Computed values

compound	symmetry	case	functional	remark	formation energy per atom [eV atom⁻¹]
NiCoLuAs₂	P4/nmm	-	r²SCAN	-	-0.7
Cr₂Ta₃	I4/mmm	-	SevenNet-l3i5 (machine-learned potential)	-	0.0
AsSb₂Te₄	R3̄m	-	HSE	doubtful: it includes the strain energy of another functional's geometry	0.0
Eu4La4Sb3As	Amm2	-	MACE-MPA-0 (machine-learned potential)	-	-0.9
Ta₂Bi₂O₇	Fd3̄m	-	r²SCAN	-	-2.2
AlPt₂Ca	P4/mmm	-	SevenNet-l3i5 (machine-learned potential)	-	-1.0
Nb₂TaSiC₄	P3m1	P3m1 order with 30% unlike pairs	BEEF-vdW	doubtful: it includes the strain energy of another functional's geometry	0.0
InMgAgTe₃	Cm	-	MACE-MPA-0 (machine-learned potential)	-	-0.5